optB88-vdW//rev-vdW-DF2 run on Rh(111) with an adlayer of C atoms, 1.01 nm² cell finished: E_form per adsorbate (mean, 1.0 nm⁻², reference states CH4(g), H2(g)) = 1.47 eV, E_form per adsorbate (mean, 4.0 nm⁻², reference states CH4(g), H2(g)) = 1.58 eV, E_form per adsorbate (mean, 6.0 nm⁻², reference states CH4(g), H2(g)) = 1.76 eV, E_form per adsorbate (mean, 7.9 nm⁻², reference states CH4(g), H2(g)) = 1.93 eV, E_form per adsorbate (mean, 8.9 nm⁻², reference states CH4(g), H2(g)) = 2.10 eV, E_form per adsorbate (mean, 9.9 nm⁻², reference states CH4(g), H2(g)) = 2.25 eV
r2SCAN+rVV10//rev-vdW-DF2 run on surface-bound (CH3)3CN on the Si-terminated (112) plane of tetragonal-phase WSi2, 1.66 nm² cell (remark: not checked against measurements; the surface itself rearranges) finished: mean formation energy per adsorbate at 3.6 per nm², referenced to CH4(g), NH3(g) and H2(g) = 2.55 eV
optB88-vdW//rev-vdW-DF2 run on N(CH3)2 adlayer on the Mo/N-terminated β-Mo2N(001) surface, 1.08 nm² cell (remark: not checked against measurements) finished: mean formation energy per adsorbate at 0.9 per nm², referenced to CH4(g), NH3(g) and H2(g) = 0.71 eV, mean formation energy per adsorbate at 1.9 per nm², referenced to CH4(g), NH3(g) and H2(g) = 0.72 eV, mean formation energy per adsorbate at 2.8 per nm², referenced to CH4(g), NH3(g) and H2(g) = 0.73 eV, mean formation energy per adsorbate at 3.7 per nm², referenced to CH4(g), NH3(g) and H2(g) = 0.72 eV, mean formation energy per adsorbate at 4.6 per nm², referenced to CH4(g), NH3(g) and H2(g) = 0.82 eV, mean formation energy per adsorbate at 5.6 per nm², referenced to CH4(g), NH3(g) and H2(g) = 1.00 eV
optB88-vdW//rev-vdW-DF2 run on adlayer of MoCp on Mo(111), 1.55 nm² cell (remark: not checked against measurements) finished: E_form per adsorbate (mean, 0.6 nm⁻², reference states Mo(s), CH4(g), H2(g)) = 3.36 eV, E_form per adsorbate (mean, 1.3 nm⁻², reference states Mo(s), CH4(g), H2(g)) = 3.39 eV, E_form per adsorbate (mean, 1.9 nm⁻², reference states Mo(s), CH4(g), H2(g)) = 3.52 eV, E_form per adsorbate (mean, 2.6 nm⁻², reference states Mo(s), CH4(g), H2(g)) = 3.56 eV, E_form per adsorbate (mean, 3.2 nm⁻², reference states Mo(s), CH4(g), H2(g)) = 3.86 eV, E_form per adsorbate (mean, 3.9 nm⁻², reference states Mo(s), CH4(g), H2(g)) = 4.19 eV
r2SCAN+rVV10//rev-vdW-DF2 run on an adlayer of N(CH3)2 on Si-terminated ZrSi2(021) (axes c < a < b), 0.92 nm² cell (remark: not checked against measurements; the surface itself rearranges; a forced packing, past saturation) finished: mean formation energy per adsorbate at 6.6 per nm², referenced to CH4(g), NH3(g) and H2(g) = 2.01 eV
r2SCAN+rVV10//rev-vdW-DF2 run on adsorbed CHC on the Hf/N-terminated (100) surface of HfN, 1.03 nm² cell (remark: not checked against measurements; the program warned about an electronic state) finished: E_form per adsorbate (mean, 1.0 nm⁻², reference states CH4(g), H2(g)) = 3.15 eV, E_form per adsorbate (mean, 7.8 nm⁻², reference states CH4(g), H2(g)) = 3.49 eV
rev-vdW-DF2 run on atomic O adlayer on Si-terminated C54-TiSi2(111), 1.36 nm² cell (remark: not checked against measurements) finished: average formation energy per adsorbate with respect to O2 gas, 0.7 adsorbates/nm² = -3.53 eV
optB88-vdW//rev-vdW-DF2 run on CH3O* on Ru(10-15), 1.35 nm² cell (remark: a forced packing, past saturation) finished: mean formation energy per adsorbate at 11.8 per nm², referenced to CH4(g), H2O(g) and H2(g) = 0.93 eV
optB88-vdW//rev-vdW-DF2 run on CH* adlayer on hexagonal MoSi2(10-11) (Si termination), 1.07 nm² cell (remark: not checked against measurements) finished: E_form per adsorbate (mean, 0.9 nm⁻², reference states CH4(g), H2(g)) = 1.01 eV, E_form per adsorbate (mean, 3.7 nm⁻², reference states CH4(g), H2(g)) = 1.02 eV, E_form per adsorbate (mean, 5.6 nm⁻², reference states CH4(g), H2(g)) = 1.07 eV
RPBE//rev-vdW-DF2 run on an adlayer of atomic Cl on Ru/Si-terminated CsCl-type RuSi(110), 0.97 nm² cell (remark: not checked against measurements) finished: average formation energy per adsorbate with respect to Cl2 gas, 1.0 adsorbates/nm² = -1.22 eV, average formation energy per adsorbate with respect to Cl2 gas, 3.1 adsorbates/nm² = -1.24 eV, average formation energy per adsorbate with respect to Cl2 gas, 4.1 adsorbates/nm² = -1.28 eV, average formation energy per adsorbate with respect to Cl2 gas, 5.1 adsorbates/nm² = -1.24 eV, average formation energy per adsorbate with respect to Cl2 gas, 6.2 adsorbates/nm² = -1.23 eV, average formation energy per adsorbate with respect to Cl2 gas, 7.2 adsorbates/nm² = -1.16 eV
RPBE//rev-vdW-DF2 run on I overlayer of adatoms on Si-terminated TaSi2(10-12), 1.53 nm² cell (remark: not checked against measurements) finished: average formation energy per adsorbate with respect to I2 gas, 0.7 adsorbates/nm² = -1.15 eV, average formation energy per adsorbate with respect to I2 gas, 2.6 adsorbates/nm² = -1.12 eV, average formation energy per adsorbate with respect to I2 gas, 3.9 adsorbates/nm² = -1.06 eV, average formation energy per adsorbate with respect to I2 gas, 5.2 adsorbates/nm² = -1.06 eV, average formation energy per adsorbate with respect to I2 gas, 6.5 adsorbates/nm² = -0.89 eV
optB88-vdW//rev-vdW-DF2 run on an adlayer of Cp on Al-terminated γ-TiAl(110), 1.83 nm² cell (remark: not checked against measurements) finished: E_form per adsorbate (mean, 3.8 nm⁻², reference states CH4(g), H2(g)) = 5.47 eV, E_form per adsorbate (mean, 4.4 nm⁻², reference states CH4(g), H2(g)) = 5.50 eV